1. AlGaNa2Se4 in I-4, #82: PBEsol mean clamped-ion dielectric constant 5.261, n∞ (orientational average) 2.294, optical birefringence (extraordinary minus ordinary) 0.001
2. AlAsCa2O6 in Fm-3m, #225, on the lattice of Sr2AlAsO6: AM05 mean clamped-ion dielectric constant 4.054, n∞ (orientational average) 2.014, optical birefringence (extraordinary minus ordinary) 0.000
3. MgS in F-43m: r2SCAN mean clamped-ion dielectric constant 3.761, n∞ (orientational average) 1.939, optical birefringence (extraordinary minus ordinary) 0.000; vs lab value: MgS (B1, Fm-3m): refractive index 2.271 (at 589 nm); MgS (rock-salt, Fm-3m): electronic permittivity 5.11
4. CsH2NaPd in I4mm, #107, -1.5% biaxial strain in the (001) plane: PBEsol (remark: doubtful) mean clamped-ion dielectric constant 8.757, n∞ (orientational average) 2.959
5. Bi2O6Sr in P-31m, #162, at 12 GPa: PBEsol+D3(BJ) mean clamped-ion dielectric constant 4.407, n∞ (orientational average) 2.099, optical birefringence (extraordinary minus ordinary) -0.241
6. aluminum telluride in Cc, #9: PBEsol mean clamped-ion dielectric constant 8.775, n∞ (orientational average) 2.962
7. Be4OS3 in P-43m, #215: r2SCAN+D4 mean clamped-ion dielectric constant 4.820, n∞ (orientational average) 2.195, optical birefringence (extraordinary minus ordinary) 0.000
8. F6PbPd in R-3, #148, -2% biaxial strain in the (0001) plane: SG4 mean clamped-ion dielectric constant 3.852, n∞ (orientational average) 1.963
9. gallium nitride, +3% biaxial strain in the (10-10) plane: GAM (remark: doubtful) mean clamped-ion dielectric constant 6.382, n∞ (orientational average) 2.526; vs lab value: unstrained GaN (wurtzite, P63mc): electronic permittivity 5.35 (high-frequency), refractive index 2.4 (at 555 nm, 300 K)
10. K4Sb2Zn in R-3m, #166, +2% biaxial strain in the (10-10) plane: PBEsol (remark: doubtful) mean clamped-ion dielectric constant 5.316, n∞ (orientational average) 2.306
11. InMoO4F in C2/m, +1.5% uniaxial strain along [001]: r2SCAN mean clamped-ion dielectric constant 2.900, n∞ (orientational average) 1.703
12. Cl8HfTh in I-4m2, #119, +1.5% biaxial strain in the (110) plane: GAM mean clamped-ion dielectric constant 3.923, n∞ (orientational average) 1.981
13. H2PtSr in R-3m, #166: PBEsol (remark: doubtful) mean clamped-ion dielectric constant 8.368, n∞ (orientational average) 2.893
14. AgAlSO5 in C2/c: r2SCAN+D3(BJ)-ATM mean clamped-ion dielectric constant 3.149, n∞ (orientational average) 1.775
15. HfSn2GeO8 in Pmmm: PBEsol (remark: doubtful) mean clamped-ion dielectric constant 4.785, κl,avg (300 K) 17.32 W/m-K, isotopically pure lattice thermal conductivity κ_pure at 300 K, averaged over x, y and z 17.60 W/m-K, n∞ (orientational average) 2.187
16. AsAuKRb in P21/m, #11, -2.25% biaxial strain in the (010) plane, other dimensions held: r2SCAN (remark: doubtful) mean clamped-ion dielectric constant 6.260, n∞ (orientational average) 2.502
17. F8SrY2 in C2/m, #12: r2SCAN mean clamped-ion dielectric constant 2.411, n∞ (orientational average) 1.553
18. zinc-blende ZnSe in F-43m: LDA+U mean clamped-ion dielectric constant 6.967, n∞ (orientational average) 2.639, optical birefringence (extraordinary minus ordinary) 0.000; vs lab value: electronic permittivity 6.2 (zincblende, 300 K), refractive index 2.44 (at 2000 nm, 298 K)
19. Al3C2GaO2 in Fmm2, #42, -1.6% uniaxial strain along [010]: AM05 (remark: doubtful) mean clamped-ion dielectric constant 5.705, n∞ (orientational average) 2.389
20. Au2CsF8Rb in Imm2, #44: r2SCAN+D3(BJ)-ATM mean clamped-ion dielectric constant 2.513, n∞ (orientational average) 1.585
21. BrCl3CsOV in P1, #1: PBEsol (remark: doubtful) mean clamped-ion dielectric constant 3.727, n∞ (orientational average) 1.931
22. MgCu2HfTe4 in I-42m, -3% biaxial strain in the (001) plane: r2SCAN+D3(BJ) (remark: doubtful) mean clamped-ion dielectric constant 9.029, n∞ (orientational average) 3.005
23. AgInMg2Se4 in I-42m, #121, -1.5% biaxial strain in the (100) plane: PBEsol (remark: doubtful) mean clamped-ion dielectric constant 6.717, n∞ (orientational average) 2.592
24. Ba2O6PbPt2Sr in Cm, #8: PBEsol (remark: doubtful) mean clamped-ion dielectric constant 7.172, n∞ (orientational average) 2.678
25. CsRbSn2O3 in R-3m, at 3 GPa: PBEsol (remark: doubtful: two programs disagree under PBEsol) mean clamped-ion dielectric constant 5.698, n∞ (orientational average) 2.387
26. Be2Hg2S5Zn in I-4m2, #119, -1.2% uniaxial strain along [110]: PBEsol (remark: doubtful) mean clamped-ion dielectric constant 7.425, n∞ (orientational average) 2.725
27. AgBr4Fr2I2Lu in I4/mmm, #139: r2SCAN mean clamped-ion dielectric constant 3.609, n∞ (orientational average) 1.900, optical birefringence (extraordinary minus ordinary) 0.085
28. HgMgO3Zn in P2/m, #10, +2% uniaxial strain along [001], other dimensions held: PBEsol (remark: doubtful) mean clamped-ion dielectric constant 6.478, n∞ (orientational average) 2.545
29. Bi2CaO6 in P-31m, #162: PBEsol (remark: doubtful) mean clamped-ion dielectric constant 4.771, κl,avg (300 K) 5.688 W/m-K, in-plane (⊥ c) lattice thermal conductivity at 300 K 6.892 W/m-K, c-axis κ_lat at 300 K 3.278 W/m-K, isotopically pure lattice thermal conductivity κ_pure at 300 K, averaged over x, y and z 5.706 W/m-K, n∞ (orientational average) 2.184
30. B2LiMg2N4Na in C222, #21: BLYP mean clamped-ion dielectric constant 3.030, n∞ (orientational average) 1.741
31. SnO2 in C2/m: PBEsol (remark: doubtful) mean clamped-ion dielectric constant 4.351, n∞ (orientational average) 2.086; vs lab value: SnO2 (rutile, P42/mnm): electronic permittivity 4 (directional average); SnO2 (tetragonal, P42/mnm): refractive index 1.997 (293 K)
32. K2SnSrTe4 in I-42m, #121, -0.75% uniaxial strain along [100]: PBEsol (remark: doubtful) mean clamped-ion dielectric constant 7.445, n∞ (orientational average) 2.729